[HSE06-D3(BJ)//r2SCAN+rVV10] Ge(111) surface with each topmost Ge atom bonded to one H atom, etch step (*Ge)3GeH + NF2(g) → (*Ge)3Ge• + NHF2(g) (NF2• taking H), in-plane cell area of 1.25 nm² (remark: this method missed its lab check on barriers; semilocal DFT tends to lower or remove radicals' barriers): activation barrier (from the adsorbed state) = 0.35 eV, transition-state energy (relative to the separated reactants) = 0.26 eV, reverse barrier (from the adsorbed products) = 0.61 eV, overall barrier (largest rise from any state to a later one, desorption included) = 0.35 eV
[r2SCAN+rVV10] (101) surface of α-cristobalite SiO₂ with 4.9 Q³ silanols per nm², reaction Mg-O-H* + LaCp3 → Mg-O-La(C5H5)2* + CpH (next cycle's ligand exchange; following O-H* + MgCp2 → O-Mg(C5H5)* + CpH and then O-Mg(C5H5)* + H2O → O-Mg(OH)* + CpH; the grafted Mg is bonded to two O and one OH of the surface), simulation cell of area 1.63 nm² (remark: this method missed its lab check on barriers; the reference surface relaxed to a lower form; the starting fragment isn't quite the equation's): activation barrier (from the adsorbed state) = 0.45 eV, transition-state energy (relative to the separated reactants) = -1.01 eV, reverse barrier (from the adsorbed products) = 0.46 eV, overall barrier (largest rise from any state to a later one, desorption included) = 0.45 eV
[rev-vdW-DF2//r2SCAN+rVV10] (2×1)-reconstructed Si(100) surface with each dimer atom capped by a single Cl, etch step Cl2(g) → Cl (on the site's neighbour Si and the site's own Sn) + Cl (on the site's own Sn), with the surface's Si-Sn (the named bond) parted (the first reaction of Cl2 near the Sn-Si back bond of (*Si)2SnCl2; once the site has reacted with 1 Cl2; Sn in place of the reacting Si atom), in-plane cell area of 1.18 nm² (remark: r2SCAN+rVV10 missed its lab check on barriers; a higher saddle may lie on the way; another bond may react more easily; includes the strain of a crowded layer): activation barrier (from the adsorbed state) = 0.84 eV, transition-state energy (relative to the separated reactants) = 0.58 eV, reverse barrier = 2.56 eV, overall barrier (largest rise from any state to a later one) = 0.84 eV
[HSE06-D3(BJ)//r2SCAN+rVV10] Si0.5Ge0.5(100), with OH on each dimer's Si and H on its Ge, on alternate sides of the row, etch step (*GeH)(*Si)2Si(OH) + HF(g) + H2O(g) → (*Si)2SiF(OH) + *GeH2 + H2O(g) (HF breaking the Si-Ge dimer bond, with H2O as the proton's relay), at the Si that starts bonded to O at 1.66, Si at 2.35, Si at 2.36 and Ge at 2.47 Å, whose 2.47 Å bond breaks, 1.22 nm² cell (remark: r2SCAN+rVV10 missed its lab check on barriers; one random arrangement of the alloy): activation barrier (from the adsorbed state) = 0.92 eV, transition-state energy (relative to the separated reactants) = -0.27 eV, reverse barrier (from the adsorbed products) = 1.41 eV, overall barrier (largest rise from any state to a later one, desorption included) = 0.92 eV
[r2SCAN+rVV10] AlN(0001) covered with H, reaction H* + H* → H2(g) (recombinative desorption) at two neighbouring top atoms (Al-H and Al-H), H atop 3 of 4 outermost atoms, 1.00 nm² lateral cell (remark: this method missed its lab check on barriers; a higher saddle may lie on the way): activation barrier = 2.25 eV, reverse barrier (from an intermediate) = 0.33 eV, overall barrier (largest rise from any state to a later one, desorption included) = 2.64 eV
[r2SCAN+rVV10] otherwise clean GaN(112̄0) surface, reaction Cl* + H* → HCl(g) (recombinative desorption) at two bonded surface atoms (Ga-Cl and N-H), surface supercell of 1.14 nm² (remark: this method missed its lab check on barriers; other bonds change too; the saddle covers only part of the step): activation barrier = 2.02 eV, reverse barrier (from an intermediate) = 2.03 eV, overall barrier (largest rise from any state to a later one, desorption included) = 2.44 eV
[RPBE//r2SCAN+rVV10] Ta(110) clean surface, reaction F* + SiF3* → SiF4 (ligand's removal by a reducing agent's fragment; following SiF4 → SiF3* + F*; the grafted Si is bonded to three Ta of the surface), surface supercell of 1.23 nm² (remark: not checked against measurements; its electronic state is in doubt): activation barrier = 0.92 eV
[rev-vdW-DF2//r2SCAN+rVV10] (011̄2) InF₃ surface, ligand transfer F* + Ga(NMe2)3 → NMe2* + GaF(NMe2)2, which hands NMe2 to a top In atom (originally bonded to 6 F), cell area 1.17 nm² (remark: r2SCAN+rVV10 missed its lab check on barriers; a higher saddle may lie on the way; a lower path may exist; the saddle may be that of another motion): activation barrier (from the adsorbed state) = 1.46 eV, transition-state energy (relative to the separated reactants) = -1.29 eV
[rev-vdW-DF2//r2SCAN+rVV10] clean TiO₂-terminated (001) surface of tetragonal SrTiO₃, etch step *TiCl + HCl(g) → *TiCl-Cl + H (on 1 O) (HCl splitting its H-Cl bond; once the site has reacted with 1 HCl), cell area 1.21 nm² (remark: not checked against measurements; a higher saddle may lie on the way; the saddle covers only a later part of the step; the saddle may be that of another motion): activation barrier (from the adsorbed state) = 0.41 eV, transition-state energy (relative to the separated reactants) = -0.39 eV
[RPBE//r2SCAN+rVV10] otherwise clean InAs(001)-β2(2×4) surface, reaction CH3* + H* → CH4(g) (recombinative desorption) at a threefold atom at the trench's edge and the dimer atom that it bears (In-CH3 and As-H), surface supercell of 2.96 nm² (remark: r2SCAN+rVV10 missed its lab check on barriers; a higher saddle may lie on the way): activation barrier = 1.57 eV, reverse barrier (from the adsorbed products) = 2.22 eV
[HSE06-D3(BJ)//r2SCAN+rVV10] clean rutile SnO₂(110) surface, ligand transfer O* + MoF6 → O-MoF5* + F*, which hands F to a top Sn atom (originally bonded to 5 O), cell area 1.29 nm² (remark: not checked against measurements; a higher saddle may lie on the way; sensitive to the slab's thickness; the saddle may be that of another motion): activation barrier (from the adsorbed state) = 0.00 eV, transition-state energy (relative to the separated reactants) = -1.59 eV, reverse barrier = 0.52 eV, overall barrier (largest rise from any state to a later one) = 0.00 eV
[HSE06-D3(BJ)//r2SCAN+rVV10 with a CCSD(T) cluster correction] NH₂/NH-terminated a-Si₃N₄ (4.3 NH₂ nm⁻², 4.3 NH nm⁻²), etch step (*N)SiF3 + HF(g) → *NH + SiF4(g) (HF breaking the last Si-N back bond; once the site has reacted with 2 HF; the site also has a dative bond to *NH2), target Si starting with three Si–F bonds (1.61, 1.61, 1.63 Å) and two Si–N bonds (1.73, 2.15 Å), 1.73 Å bond severed, in-plane cell area 1.16 nm² (remark: r2SCAN+rVV10 missed its lab check on barriers; a barrierless path may exist; its edge-sharing tetrahedra may be unusually reactive; one patch of a glass that a learned potential made; one site of one small amorphous model; the saddle covers only part of the step; the surface is metastable, as it has a lower form): activation barrier (from the adsorbed state) = 1.55 eV, transition-state energy (relative to the separated reactants) = 0.73 eV, reverse barrier (from an intermediate) = 1.90 eV